Relaxed structures from a DFT study of O on Si's site at the quadruple Shockley stacking fault (4,4) on (0001) in SiC (P63mc); 4H polytype

They can include metastable forms, forms that only their symmetry keeps from distorting, and reference structures, such as a clean host or a free molecule. Many lattices were held, and may come from another functional. Learned potentials proposed many of the starting structures, and made any amorphous part.

A periodic cell with the fault and a point defect at one site (144 C, 1 O and 143 Si atoms), relaxed in r2SCAN:
288
Lattice="9.2277 -5.3276 0 0 10.6552 0 0 0 30.1986" pbc="T T T"
Si 7.69 -2.665 0.006
Si 0 -0.001 0.006
Si 3.076 -0.001 0.006
Si 6.152 -0.001 0.006
Si 1.538 2.663 0.006
Si 4.614 2.663 0.006
Si 7.69 2.662 0.006
Si 0 5.326 0.006
Si 3.076 5.327 0.005
Si 6.152 5.327 0.006
Si 1.538 7.99 0.006
Si 4.614 7.99 0.006
C 4.614 -2.665 1.898
C 7.69 -2.665 1.898
C 0.001 -0.001 1.898
C 3.076 -0.001 1.898
C 6.152 -0.001 1.898
C 1.539 2.663 1.898
C 4.614 2.663 1.899
C 7.69 2.663 1.898
C 0.001 5.327 1.898
C 3.077 5.327 1.898
C 6.152 5.327 1.898
C 1.539 7.99 1.898
Si 6.152 -3.553 2.524
Si 1.539 -0.889 2.524
Si 4.615 -0.889 2.524
Si 7.69 -0.889 2.524
Si 0.001 1.775 2.524
Si 3.077 1.775 2.524
Si 6.152 1.775 2.524
Si 1.539 4.439 2.524
Si 4.615 4.439 2.524
Si 7.69 4.439 2.524
Si 0.001 7.103 2.524
Si 3.077 7.103 2.524
C 6.153 -3.552 4.41
C 1.539 -0.889 4.41
C 4.615 -0.888 4.41
C 7.691 -0.888 4.41
C 0.001 1.776 4.41
C 3.077 1.775 4.41
C 6.153 1.775 4.41
C 1.539 4.439 4.41
C 4.615 4.439 4.41
C 7.691 4.439 4.41
C 0.001 7.103 4.41
C 3.077 7.103 4.41
Si 7.691 -4.44 5.043
Si 3.077 -1.776 5.043
Si 6.153 -1.776 5.043
Si 1.539 0.888 5.043
Si 4.615 0.887 5.043
Si 7.691 0.887 5.043
Si 0.001 3.551 5.043
Si 3.077 3.551 5.043
Si 6.153 3.551 5.043
Si 1.539 6.215 5.043
Si 4.615 6.215 5.043
Si 0.001 8.879 5.043
C 7.691 -4.44 6.935
C 3.077 -1.776 6.935
C 6.153 -1.776 6.936
C 1.539 0.888 6.935
C 4.615 0.888 6.935
C 7.691 0.888 6.936
C 0.001 3.551 6.935
C 3.077 3.552 6.935
C 6.153 3.551 6.936
C 1.539 6.215 6.936
C 4.615 6.215 6.936
C 0.001 8.879 6.935
Si 6.153 -3.552 7.562
Si 1.539 -0.888 7.561
Si 4.615 -0.888 7.562
Si 7.691 -0.888 7.562
Si 0.002 1.775 7.561
Si 3.077 1.776 7.561
Si 6.153 1.776 7.562
Si 1.539 4.439 7.562
Si 4.615 4.439 7.562
Si 7.691 4.439 7.562
Si 0.001 7.103 7.562
Si 3.077 7.103 7.562
C 6.154 -3.552 9.449
C 1.54 -0.889 9.448
C 4.616 -0.888 9.448
C 7.692 -0.889 9.449
C 0.002 1.775 9.448
C 3.078 1.775 9.448
C 6.154 1.775 9.449
C 1.54 4.439 9.448
C 4.616 4.439 9.449
C 7.692 4.439 9.448
C 0.002 7.103 9.449
C 3.077 7.103 9.448
Si 4.616 -2.664 10.077
Si 7.692 -2.665 10.077
Si 0.002 0 10.076
Si 3.077 0 10.075
Si 6.154 -0.001 10.076
Si 1.54 2.663 10.076
Si 4.616 2.663 10.077
Si 7.692 2.663 10.077
Si 0.002 5.327 10.077
Si 3.078 5.327 10.076
Si 6.154 5.327 10.077
Si 1.54 7.991 10.077
C 4.616 -2.664 11.964
C 7.693 -2.665 11.965
C 0.003 0 11.964
C 3.077 0 11.963
C 6.154 -0.001 11.964
C 1.54 2.662 11.963
C 4.615 2.663 11.964
C 7.691 2.663 11.964
C 0.002 5.327 11.965
C 3.078 5.328 11.963
C 6.154 5.327 11.965
C 1.54 7.992 11.964
Si 7.693 -4.441 12.592
Si 3.078 -1.775 12.591
Si 6.155 -1.777 12.591
Si 1.54 0.887 12.587
Si 4.615 0.886 12.59
Si 7.692 0.887 12.591
Si 0.004 3.55 12.592
Si 3.077 3.552 12.59
Si 6.153 3.551 12.591
Si 1.54 6.216 12.591
Si 4.616 6.215 12.591
Si 0.001 8.88 12.591
C 7.696 -4.443 14.48
C 3.079 -1.773 14.477
C 6.157 -1.778 14.478
C 1.542 0.887 14.487
C 4.615 0.883 14.476
C 7.693 0.887 14.477
C 0.006 3.549 14.48
C 6.151 3.549 14.478
C 3.074 3.552 14.476
C 1.54 6.218 14.478
C 4.617 6.215 14.476
C 0.001 8.883 14.478
Si 6.157 -3.554 15.109
Si 1.54 -0.879 15.118
Si 4.618 -0.89 15.107
Si 7.696 -0.89 15.108
Si 0.014 1.768 15.121
Si 3.073 1.772 15.117
Si 6.152 1.773 15.108
Si 1.541 4.441 15.108
Si 4.613 4.438 15.108
Si 7.69 4.438 15.108
Si 0.002 7.107 15.109
Si 3.079 7.106 15.108
C 9.124 -3.493 16.991
C 4.624 -0.894 17
C 7.693 -0.885 17.001
C 3.202 1.847 16.973
C 6.159 1.771 17
C 9.224 1.773 17.001
C 1.54 4.449 17.001
C 4.616 4.446 17
C 7.683 4.434 17.001
C 3.083 7.101 17
C 6.151 7.1 17.001
C 1.538 9.633 16.981
Si 3.093 -1.776 17.632
Si 6.161 -1.781 17.623
Si 4.623 0.874 17.63
Si 7.692 0.887 17.625
Si 6.145 3.546 17.622
Si 0.011 3.565 17.635
Si 3.07 3.564 17.631
Si 9.213 3.551 17.633
Si 1.539 6.224 17.622
Si 4.616 6.215 17.624
Si 7.683 6.199 17.635
O 1.517 0.889 17.931
C 6.153 -1.778 19.511
C 9.225 -1.77 19.514
C 1.528 0.887 19.455
C 4.617 0.885 19.512
C 7.688 0.887 19.513
C 6.148 3.549 19.511
C 9.221 3.547 19.514
C 3.075 3.556 19.512
C 1.537 6.218 19.511
C 4.612 6.215 19.513
C 7.682 6.212 19.515
C 3.079 8.875 19.512
Si 4.616 -2.666 20.139
Si 7.689 -2.665 20.137
Si 3.084 -0.007 20.115
Si 6.153 -0.004 20.139
Si 1.536 2.677 20.119
Si 4.611 2.662 20.136
Si 7.684 2.66 20.139
Si -0.001 5.332 20.14
Si 3.074 5.331 20.139
Si 6.145 5.324 20.14
Si 9.211 5.318 20.122
Si 1.537 7.991 20.137
C 7.688 -2.665 22.024
C 0.004 0.002 22.012
C 3.066 0.004 22.007
C 6.15 -0.001 22.025
C 9.226 -0.001 22.026
C 1.536 2.655 22.009
C 4.612 2.662 22.023
C 7.687 2.662 22.025
C 3.074 5.326 22.025
C 6.149 5.326 22.026
C 1.536 7.99 22.024
C 4.612 7.99 22.025
Si 9.226 -3.553 22.645
Si 4.609 -0.888 22.644
Si 3.074 1.775 22.644
Si 1.536 4.437 22.645
Si 7.689 4.439 22.647
Si 1.536 9.766 22.645
Si 7.688 -0.889 22.651
Si 6.149 1.775 22.651
Si 9.226 1.775 22.651
Si 4.612 4.438 22.651
Si 3.074 7.102 22.651
Si 6.15 7.102 22.651
C 1.537 -0.888 24.533
C 4.61 -0.887 24.532
C 7.688 -0.889 24.537
C -0.001 1.774 24.533
C 3.074 1.774 24.532
C 6.151 1.774 24.537
C 9.227 1.775 24.537
C 1.537 4.435 24.533
C 4.613 4.438 24.537
C 7.691 4.44 24.534
C 3.074 7.102 24.537
C 6.151 7.102 24.537
Si 7.689 -4.44 25.167
Si 6.149 -1.776 25.167
Si 9.226 -1.778 25.167
Si 1.537 0.887 25.166
Si 4.612 0.887 25.167
Si 7.689 0.887 25.169
Si 3.075 3.549 25.167
Si 6.152 3.551 25.167
Si 1.537 6.213 25.167
Si 4.613 6.214 25.169
Si 0 8.879 25.167
Si 3.074 8.878 25.167
C 7.69 -4.441 27.06
C 6.15 -1.777 27.059
C 1.538 0.887 27.059
C 4.613 0.887 27.06
C 7.689 0.887 27.061
C 0 3.55 27.06
C 3.075 3.55 27.06
C 6.152 3.551 27.06
C 1.538 6.213 27.06
C 4.614 6.214 27.061
C 0 8.878 27.06
C 3.075 8.878 27.06
Si 4.613 -0.889 27.686
Si 7.689 -0.889 27.685
Si 0 1.774 27.686
Si 3.075 1.775 27.686
Si 6.151 1.775 27.685
Si 1.538 4.438 27.686
Si 4.614 4.438 27.685
Si 7.69 4.439 27.686
Si 0 7.102 27.685
Si 3.075 7.102 27.685
Si 6.151 7.103 27.685
Si 1.538 9.766 27.686
C 6.152 -3.553 29.571
C 4.614 -0.889 29.572
C 7.69 -0.889 29.571
C 0 1.775 29.572
C 3.076 1.775 29.572
C 6.152 1.775 29.571
C 1.538 4.438 29.572
C 4.614 4.438 29.571
C 7.69 4.439 29.572
C 0 7.102 29.571
C 3.076 7.102 29.571
C 1.538 9.766 29.572

A periodic cell with the fault and a point defect at one site (144 C, 1 O and 143 Si atoms), relaxed in r2SCAN:
288
Lattice="9.2277 -5.3276 0 0 10.6552 0 0 0 30.1986" pbc="T T T"
Si 7.672 -2.678 0.006
Si 3.052 -0.023 0.005
Si 6.135 -0.013 0.015
Si 9.213 -0.01 0.009
Si 1.506 2.655 0.005
Si 7.665 2.654 0.014
Si 3.057 5.319 0.015
Si 6.131 5.311 0.014
Si 9.209 5.317 0.001
Si 1.517 7.983 0.006
Si 4.598 7.984 0.009
Si 4.551 2.627 0.073
C 3.07 -0.207 1.833
C 1.356 2.762 1.833
C 7.665 -2.677 1.897
C 6.148 -0.01 1.908
C 9.211 0.008 1.901
C 7.666 2.66 1.905
C 3.066 5.329 1.908
C 6.137 5.309 1.905
C 9.209 5.316 1.893
C 1.514 7.976 1.897
C 4.613 7.973 1.901
C 4.575 2.641 2.045
Si 9.216 -3.566 2.517
Si 4.618 -0.899 2.528
Si 7.689 -0.899 2.523
Si 9.211 1.774 2.526
Si 1.531 4.448 2.528
Si 7.679 4.433 2.525
Si 3.066 7.108 2.523
Si 6.142 7.09 2.526
Si 1.52 9.764 2.517
Si 6.16 1.75 2.559
Si 4.596 4.459 2.559
O 3.335 1.925 2.749
C 3.185 1.839 4.338
C 6.169 -3.544 4.413
C 1.554 -0.878 4.397
C 4.632 -0.883 4.411
C 7.707 -0.883 4.411
C 0.017 1.784 4.397
C 6.191 1.778 4.43
C 7.702 4.446 4.411
C 1.551 4.453 4.411
C 4.636 4.472 4.43
C 0.016 7.114 4.413
C 3.088 7.116 4.411
Si 7.709 -4.434 5.04
Si 3.091 -1.764 5.036
Si 6.171 -1.77 5.042
Si 1.58 0.912 4.96
Si 4.665 0.888 5.035
Si 0.018 3.558 5.035
Si 3.102 3.596 5.035
Si 6.171 3.562 5.049
Si 1.553 6.229 5.042
Si 0.015 8.893 5.04
Si 7.72 0.89 5.052
Si 4.631 6.24 5.052
C 7.71 -4.431 6.931
C 3.093 -1.767 6.928
C 6.169 -1.767 6.934
C 1.577 0.91 6.882
C 4.631 0.898 6.926
C 7.711 0.895 6.94
C 0.016 3.562 6.928
C 3.093 3.561 6.926
C 6.169 3.562 6.938
C 1.555 6.226 6.934
C 4.631 6.229 6.94
C 0.018 8.892 6.931
Si 1.56 -0.87 7.538
Si 0.027 1.785 7.538
Si 3.097 1.788 7.548
Si 6.171 -3.542 7.56
Si 4.63 -0.88 7.555
Si 7.708 -0.881 7.56
Si 6.171 1.785 7.559
Si 1.553 4.449 7.555
Si 4.631 4.451 7.558
Si 7.708 4.45 7.559
Si 0.019 7.115 7.56
Si 3.091 7.115 7.56
C 6.168 -3.544 9.446
C 1.553 -0.873 9.432
C 4.628 -0.88 9.442
C 7.705 -0.881 9.445
C 0.02 1.781 9.431
C 3.091 1.784 9.437
C 6.166 1.783 9.444
C 1.553 4.448 9.442
C 4.627 4.448 9.444
C 7.704 4.448 9.445
C 0.015 7.113 9.445
C 3.09 7.113 9.445
Si 4.628 -2.656 10.072
Si 7.707 -2.658 10.068
Si 0.015 0.009 10.067
Si 3.09 0.009 10.067
Si 6.166 0.006 10.072
Si 1.553 2.671 10.067
Si 4.627 2.671 10.07
Si 7.703 2.672 10.072
Si 0.014 5.336 10.071
Si 3.089 5.336 10.071
Si 6.165 5.335 10.072
Si 1.552 8.004 10.068
C 4.624 -2.658 11.959
C 7.702 -2.66 11.956
C 0.011 0.006 11.956
C 3.086 0.006 11.956
C 6.162 0.005 11.959
C 1.548 2.669 11.956
C 4.623 2.669 11.958
C 7.699 2.669 11.959
C 0.01 5.334 11.959
C 3.085 5.334 11.958
C 6.161 5.333 11.959
C 1.548 8 11.956
Si 7.7 -4.435 12.585
Si 3.085 -1.77 12.585
Si 6.162 -1.772 12.585
Si 1.547 0.893 12.584
Si 4.623 0.893 12.585
Si 7.699 0.893 12.586
Si 0.01 3.557 12.585
Si 3.085 3.557 12.585
Si 6.16 3.557 12.586
Si 1.547 6.222 12.585
Si 4.623 6.221 12.586
Si 0.009 8.885 12.585
C 7.695 -4.437 14.472
C 3.081 -1.772 14.472
C 6.158 -1.773 14.472
C 1.543 0.891 14.471
C 4.619 0.891 14.472
C 7.695 0.891 14.472
C 0.006 3.555 14.472
C 3.081 3.555 14.472
C 6.157 3.555 14.473
C 1.543 6.219 14.472
C 4.619 6.219 14.472
C 0.005 8.883 14.472
Si 6.157 -3.549 15.104
Si 1.543 -0.885 15.104
Si 4.619 -0.886 15.104
Si 7.695 -0.886 15.105
Si 0.005 1.778 15.104
Si 3.081 1.778 15.104
Si 6.156 1.778 15.105
Si 1.543 4.443 15.104
Si 4.618 4.442 15.105
Si 7.694 4.442 15.105
Si 0.005 7.106 15.104
Si 3.081 7.106 15.105
C 6.153 -3.552 16.997
C 1.539 -0.888 16.997
C 4.615 -0.888 16.997
C 7.69 -0.888 16.997
C 0.001 1.776 16.997
C 3.076 1.776 16.997
C 6.152 1.776 16.997
C 1.539 4.44 16.997
C 4.614 4.44 16.997
C 7.69 4.44 16.997
C 0.001 7.104 16.997
C 3.076 7.104 16.997
Si 7.69 -4.44 17.624
Si 3.076 -1.776 17.623
Si 6.152 -1.776 17.624
Si 1.538 0.888 17.624
Si 4.614 0.888 17.623
Si 7.69 0.888 17.623
Si 0 3.552 17.623
Si 3.076 3.552 17.623
Si 6.152 3.552 17.623
Si 1.538 6.216 17.624
Si 4.614 6.216 17.623
Si 0 8.879 17.624
C 6.148 -1.778 19.511
C 9.224 -1.778 19.511
C 1.534 0.886 19.511
C 4.61 0.886 19.511
C 7.686 0.886 19.511
C 3.072 3.55 19.511
C 6.148 3.55 19.51
C 9.224 3.549 19.511
C 1.534 6.213 19.511
C 4.61 6.213 19.511
C 7.686 6.213 19.511
C 3.072 8.877 19.511
Si 7.685 -2.666 20.139
Si 3.071 -0.003 20.139
Si 6.147 -0.002 20.139
Si 9.223 -0.003 20.139
Si 1.534 2.661 20.139
Si 4.61 2.661 20.139
Si 7.685 2.661 20.139
Si 3.072 5.325 20.139
Si 6.147 5.325 20.139
Si 9.223 5.325 20.139
Si 1.534 7.989 20.139
Si 4.609 7.989 20.139
C 7.681 -2.668 22.027
C 3.068 -0.005 22.026
C 6.144 -0.004 22.027
C 9.22 -0.005 22.026
C 1.53 2.659 22.026
C 4.606 2.659 22.026
C 7.681 2.659 22.026
C 3.068 5.323 22.027
C 6.143 5.323 22.026
C 9.219 5.322 22.026
C 1.53 7.986 22.027
C 4.606 7.987 22.026
Si 9.219 -3.557 22.653
Si 4.605 -0.893 22.654
Si 7.681 -0.892 22.654
Si 3.068 1.771 22.653
Si 6.143 1.771 22.655
Si 9.218 1.77 22.654
Si 1.53 4.434 22.654
Si 4.605 4.434 22.655
Si 7.68 4.434 22.654
Si 3.068 7.098 22.654
Si 6.142 7.098 22.654
Si 1.529 9.762 22.654
C 9.215 -3.559 24.54
C 4.602 -0.895 24.541
C 7.677 -0.894 24.542
C 3.064 1.769 24.54
C 6.139 1.769 24.543
C 9.213 1.768 24.541
C 1.527 4.432 24.541
C 4.602 4.431 24.543
C 7.676 4.431 24.54
C 3.065 7.095 24.542
C 6.138 7.095 24.541
C 1.526 9.76 24.54
Si 6.14 -1.785 25.172
Si 9.215 -1.783 25.172
Si 1.526 0.881 25.171
Si 4.601 0.881 25.175
Si 7.674 0.881 25.178
Si 3.064 3.543 25.175
Si 6.137 3.543 25.177
Si 9.213 3.544 25.171
Si 1.524 6.209 25.172
Si 4.6 6.205 25.178
Si 7.676 6.207 25.171
Si 3.064 8.871 25.172
C 6.138 -1.789 27.063
C 9.212 -1.784 27.064
C 1.523 0.879 27.063
C 4.596 0.879 27.069
C 7.666 0.881 27.075
C 3.06 3.541 27.069
C 6.133 3.541 27.073
C 9.209 3.542 27.061
C 1.52 6.209 27.063
C 4.596 6.198 27.075
C 7.672 6.204 27.061
C 3.061 8.87 27.064
Si 9.209 -3.563 27.683
Si 4.601 -0.899 27.688
Si 7.673 -0.899 27.692
Si 3.058 1.766 27.693
Si 6.126 1.769 27.709
Si 9.208 1.768 27.691
Si 1.522 4.434 27.688
Si 4.595 4.42 27.708
Si 7.672 4.429 27.691
Si 3.059 7.094 27.692
Si 6.135 7.091 27.691
Si 1.519 9.757 27.683
C 9.203 -3.569 29.562
C 4.604 -0.899 29.567
C 7.674 -0.9 29.578
C 3.044 1.757 29.594
C 6.114 1.77 29.61
C 9.204 1.767 29.576
C 1.524 4.436 29.567
C 4.59 4.409 29.61
C 7.668 4.427 29.577
C 3.058 7.095 29.578
C 6.132 7.087 29.576
C 1.511 9.754 29.562

A periodic cell with the fault and a point defect at one site (144 C, 1 O and 143 Si atoms), relaxed in r2SCAN:
288
Lattice="9.2277 -5.3276 0 0 10.6552 0 0 0 30.1986" pbc="T T T"
Si 4.608 -2.659 0.009
Si 7.674 -2.661 0.015
Si 3.059 0.013 0.017
Si 6.152 0.011 0.01
Si 1.54 2.641 0.017
Si 4.619 2.667 0.011
Si 7.71 2.663 0.022
Si 0.001 5.322 0.009
Si 3.084 5.322 0.01
Si 6.158 5.347 0.022
Si 1.533 7.979 0.014
C 7.681 -2.658 1.9
C 3.075 0 1.901
C 6.149 0.002 1.901
C 9.226 -0.001 1.901
C 1.537 2.663 1.901
C 4.612 2.663 1.903
C 7.689 2.659 1.906
C 3.075 5.324 1.901
C 6.146 5.33 1.906
C 1.539 7.981 1.9
C 4.612 7.991 1.901
C 9.209 5.317 2.042
Si 6.15 -3.55 2.53
Si 9.22 -3.545 2.503
Si 4.612 -0.888 2.525
Si 7.686 -0.885 2.526
Si 3.072 1.774 2.529
Si 6.148 1.774 2.528
Si 1.536 4.438 2.525
Si 4.609 4.438 2.528
Si 7.671 4.429 2.534
Si 0.001 7.101 2.53
Si 3.076 7.1 2.526
Si 1.54 9.758 2.502
C 9.223 -3.551 4.408
C 4.612 -0.889 4.411
C 7.686 -0.887 4.412
C 3.073 1.774 4.413
C 6.148 1.774 4.414
C 9.226 1.774 4.414
C 1.535 4.439 4.411
C 4.61 4.438 4.414
C 7.679 4.434 4.424
C 3.075 7.101 4.412
C 6.149 7.103 4.414
C 1.536 9.763 4.407
Si 6.149 -1.776 5.045
Si 9.225 -1.775 5.043
Si 1.533 0.885 5.037
Si 4.61 0.886 5.045
Si 7.687 0.887 5.045
Si 3.072 3.55 5.045
Si 9.225 3.551 5.042
Si 1.536 6.214 5.044
Si 4.612 6.214 5.046
Si 7.687 6.214 5.043
Si 3.075 8.877 5.042
Si 6.144 3.547 5.051
C 6.15 -1.777 6.937
C 9.226 -1.777 6.936
C 1.535 0.886 6.933
C 4.612 0.886 6.937
C 7.688 0.887 6.937
C 6.148 3.549 6.941
C 3.073 3.551 6.937
C 9.226 3.551 6.936
C 1.536 6.214 6.937
C 4.612 6.214 6.937
C 7.688 6.215 6.936
C 3.074 8.878 6.936
Si 9.226 -3.553 7.56
Si 4.612 -0.889 7.561
Si 7.688 -0.889 7.562
Si 3.073 1.774 7.56
Si 6.149 1.774 7.564
Si 9.226 1.775 7.561
Si 1.536 4.439 7.562
Si 4.611 4.438 7.564
Si 7.688 4.439 7.561
Si 3.074 7.102 7.562
Si 6.15 7.102 7.562
Si 1.536 9.766 7.56
C 9.227 -3.552 9.447
C 4.613 -0.889 9.448
C 7.689 -0.889 9.448
C 3.074 1.775 9.447
C 6.15 1.775 9.45
C 9.227 1.775 9.448
C 1.537 4.439 9.448
C 4.612 4.439 9.45
C 7.688 4.439 9.448
C 3.075 7.103 9.448
C 6.151 7.103 9.448
C 1.537 9.767 9.447
Si 7.689 -2.665 10.075
Si 3.075 -0.001 10.075
Si 6.151 -0.001 10.076
Si 9.227 -0.001 10.075
Si 1.537 2.663 10.075
Si 4.612 2.663 10.076
Si 7.689 2.663 10.075
Si 3.074 5.327 10.076
Si 6.151 5.327 10.075
Si 9.227 5.327 10.075
Si 1.537 7.991 10.075
Si 4.613 7.991 10.075
C 4.614 -2.664 11.963
C 7.69 -2.664 11.963
C 0 0 11.963
C 3.076 0 11.962
C 6.152 0 11.963
C 1.538 2.664 11.962
C 4.613 2.664 11.963
C 7.69 2.664 11.963
C 0 5.328 11.963
C 3.076 5.328 11.963
C 6.152 5.327 11.963
C 1.538 7.991 11.962
Si 7.69 -4.44 12.589
Si 3.076 -1.776 12.589
Si 6.152 -1.776 12.589
Si 1.538 0.888 12.589
Si 4.614 0.888 12.589
Si 7.69 0.888 12.589
Si 0 3.552 12.589
Si 3.076 3.552 12.589
Si 6.152 3.552 12.589
Si 1.538 6.216 12.589
Si 4.614 6.216 12.589
Si 0 8.879 12.589
C 7.691 -4.439 14.476
C 3.077 -1.775 14.475
C 6.153 -1.775 14.476
C 1.539 0.888 14.475
C 4.615 0.888 14.476
C 7.69 0.888 14.476
C 0.001 3.552 14.476
C 3.077 3.552 14.476
C 6.153 3.552 14.476
C 1.539 6.216 14.476
C 4.615 6.216 14.476
C 0.001 8.88 14.476
Si 6.153 -3.551 15.107
Si 1.539 -0.887 15.107
Si 4.615 -0.887 15.107
Si 7.691 -0.887 15.107
Si 0.001 1.776 15.107
Si 3.077 1.776 15.107
Si 6.153 1.776 15.107
Si 1.539 4.44 15.107
Si 4.615 4.44 15.107
Si 7.691 4.44 15.107
Si 0.001 7.104 15.107
Si 3.077 7.104 15.107
C 6.154 -3.55 16.999
C 1.54 -0.887 16.999
C 4.616 -0.886 16.999
C 7.692 -0.887 16.999
C 0.002 1.777 16.999
C 3.078 1.777 16.999
C 6.154 1.777 16.999
C 1.54 4.441 16.999
C 4.616 4.441 16.999
C 7.692 4.441 16.999
C 0.002 7.105 16.999
C 3.078 7.105 16.999
Si 7.692 -4.438 17.624
Si 3.078 -1.775 17.624
Si 6.154 -1.774 17.624
Si 1.54 0.889 17.624
Si 4.616 0.889 17.624
Si 7.692 0.889 17.624
Si 0.002 3.553 17.624
Si 3.078 3.553 17.624
Si 6.154 3.553 17.624
Si 1.54 6.217 17.624
Si 4.616 6.217 17.624
Si 0.002 8.881 17.624
C 7.692 -4.438 19.511
C 3.079 -1.774 19.511
C 6.155 -1.774 19.511
C 1.541 0.89 19.511
C 4.617 0.89 19.511
C 7.693 0.89 19.511
C 0.003 3.554 19.511
C 3.079 3.554 19.511
C 6.155 3.554 19.511
C 1.541 6.217 19.511
C 4.617 6.217 19.511
C 0.003 8.881 19.511
Si 4.617 -2.662 20.138
Si 7.693 -2.662 20.138
Si 0.003 0.002 20.137
Si 3.079 0.002 20.138
Si 6.155 0.003 20.138
Si 1.541 2.666 20.138
Si 4.617 2.666 20.138
Si 7.693 2.666 20.138
Si 0.003 5.33 20.138
Si 3.079 5.329 20.138
Si 6.155 5.33 20.138
Si 1.541 7.993 20.138
C 4.617 -2.661 22.025
C 7.693 -2.661 22.025
C 0.004 0.003 22.024
C 3.08 0.003 22.025
C 6.156 0.004 22.025
C 1.542 2.666 22.025
C 4.618 2.666 22.025
C 7.694 2.666 22.025
C 0.004 5.33 22.025
C 3.081 5.33 22.025
C 6.155 5.33 22.025
C 1.542 7.994 22.025
Si 6.155 -3.549 22.651
Si 1.542 -0.885 22.65
Si 4.618 -0.885 22.651
Si 7.693 -0.885 22.651
Si 0.004 1.779 22.65
Si 3.08 1.779 22.651
Si 6.156 1.779 22.653
Si 1.543 4.442 22.651
Si 4.618 4.442 22.653
Si 7.694 4.442 22.65
Si 0.004 7.106 22.651
Si 3.08 7.106 22.651
C 6.156 -3.548 24.538
C 1.543 -0.885 24.536
C 4.619 -0.884 24.537
C 7.693 -0.884 24.537
C 0.005 1.78 24.536
C 3.081 1.779 24.538
C 6.157 1.78 24.541
C 1.544 4.443 24.537
C 4.62 4.442 24.541
C 7.695 4.443 24.537
C 0.005 7.106 24.538
C 3.08 7.105 24.537
Si 7.694 -4.436 25.166
Si 3.083 -1.774 25.166
Si 6.156 -1.772 25.17
Si 1.543 0.891 25.167
Si 4.619 0.892 25.172
Si 7.694 0.891 25.171
Si 0.005 3.557 25.166
Si 3.081 3.555 25.171
Si 6.159 3.556 25.173
Si 1.543 6.218 25.171
Si 4.618 6.218 25.171
Si 0.005 8.882 25.166
C 7.692 -4.435 27.058
C 3.085 -1.776 27.054
C 6.156 -1.773 27.064
C 1.542 0.891 27.058
C 4.619 0.893 27.065
C 7.693 0.891 27.063
C 0.004 3.559 27.055
C 3.082 3.554 27.065
C 6.163 3.559 27.073
C 1.542 6.218 27.064
C 4.618 6.218 27.063
C 0.005 8.881 27.059
Si 6.154 -3.548 27.688
Si 1.537 -0.884 27.676
Si 4.616 -0.884 27.689
Si 7.694 -0.886 27.689
Si 0.003 1.773 27.675
Si 3.079 1.778 27.689
Si 6.159 1.781 27.69
Si 1.541 4.44 27.689
Si 4.621 4.444 27.69
Si 7.709 4.451 27.679
Si 0.004 7.104 27.689
Si 3.079 7.106 27.689
C 9.208 -3.427 29.522
C 1.643 9.687 29.521
C 6.147 -3.546 29.575
C 4.613 -0.88 29.575
C 7.685 -0.879 29.575
C 3.081 1.779 29.575
C 6.162 1.793 29.576
C 1.542 4.434 29.575
C 4.632 4.441 29.576
C 7.732 4.469 29.59
C 0.002 7.098 29.575
C 3.08 7.095 29.575
O 8.964 5.186 30.09
